compound  space group  system  functional  remark  result
α-cristobalite SiO₂(101) slab terminated by 2.4 Me3SiO and 2.4 OH groups per nm² of surface  -  N atom (in a molecule with no bond to the surface; bonded to 3 C; one of 2 alike) of intact adsorbed 1,3-dimethylimidazol-2-ylidene, surface coverage 0.61 nm⁻²  r2SCAN+rVV10  one of several forms of this termination  shortest N–C bond length 1.35 angstrom; maximum N–C bond length 1.45 angstrom; height relative to the topmost heavy atom of the surface before adsorption -0.5 angstrom
bare Si(111), with adatoms and rest atoms (2×2)  -  C atom (bonded to 2 O and C, and to Si of the surface) of intact adsorbed acetic acid, surface coverage 0.65 nm⁻²  r2SCAN on r2SCAN+rVV10 geometries  the real surface's full reconstruction is left out; at best metastable, as a reacted form is lower; a bond of the surface opens  net Bader charge of the carbon atom in the ground state 0.48 e; C Bader charge (core-hole state, incl. hole charge) -0.26 e; screening electrons gained by the adsorbate with the core hole (Bader count, which overstates charge transfer) 0.42
wurtzite GaN  P6₃mc, No. 186  In atom occupying a Ga lattice site complexed with H at an interstitial site, in the q = +1 charge state  r2SCAN  such values missed their lab check  N 1s initial-state CLS (binding-energy scale, perfect-crystal reference) of one atom at a distance of 0.6 Å from the defect centre 1.29 eV; N 1s core-electron binding energy shift ΔCEBE referenced to defect-free bulk (initial-state model, mean of 3 atoms at a distance of 3.0 Å from the defect centre) 0.40 eV; N 1s initial-state CLS (binding-energy scale, perfect-crystal reference) of one atom at a distance of 3.1 Å from the defect centre 0.55 eV; N 1s core-electron binding energy shift ΔCEBE referenced to defect-free bulk (initial-state model, mean of 3 atoms at a distance of 3.2 Å from the defect centre) 0.49 eV; N 1s core-electron binding energy shift ΔCEBE referenced to defect-free bulk (initial-state model, mean of 2 atoms at a distance of 3.4 Å from the defect centre) 0.42 eV; N 1s core-electron binding energy shift ΔCEBE referenced to defect-free bulk (initial-state model, mean of 2 atoms at a distance of 3.5 Å from the defect centre) 0.45 eV
bare InP(110)  -  band of the rock of CH3 bonded to N (the higher in wavenumber of 2 such; one mode per cell) at the reacting site after the step SiMe3(NMe2) → SiMe3* + NMe2*, 1.5 nm² cell  r2SCAN+rVV10  the product may have lower forms  harmonic vibrational frequency 1247 cm⁻¹
NH₂/NH-terminated β-Si₃N₄(0001) (6.0 NH₂ nm⁻², 6.0 NH nm⁻²)  -  band of the rock of NH2 bonded to Si (2 modes per cell) at the reacting site after the step N-H* + Si(nPr)(OMe)3 → N-Si(nPr)(OMe)2* + MeOH, lateral cell size 1.5 nm²  r2SCAN+rVV10  not checked against measurements; the product may have lower forms  IR intensity per cell with the field normal to the surface 21 km/mol
gaseous MnCp(CO)(N2)  -  name: carbonyl(cyclopentadienyl)(dinitrogen)manganese  ωB97M-V//ωB97X-D3(BJ)  a ground state's spin is unsure; spin-contaminated  energy of the relaxed anion relative to the anion at the neutral geometry -0.19 eV
amorphous GaZnO_x (Ga/Zn = 1/1)  -  Zn atom (bonded to 4 O; 2.11 Å from the defect) at an O vacancy with one H 4.0 Å away (charge -1; as H on metal; the missing O was bonded to 2 Ga and 2 Zn; the metals nearest to the vacant site are Ga at 1.3 Å, Zn at 1.8 Å, Zn at 2.1 Å, Zn at 3.2 Å and Zn at 3.4 Å)  LAK on r2SCAN geometries  such values missed their lab check; a learned potential made the glass; metals trap two of the electrons  C_Q(⁶⁷Zn) -16.8 MHz
tetragonal TiAl₃  I4/mmm, No. 139  Sb diffusion by exchange with a vacancy, replacing aluminum, with an aluminum-site vacancy as its partner  RPBE on r2SCAN geometries  not checked against measurements  solute–vacancy binding enthalpy at 0 K (positive when the pair is bound) 0.38 eV